First-principles data

compound	symmetry	functional	mean atomic volume [A^3/atom]
SrLa2HfO6	R-3	r²SCAN	15.8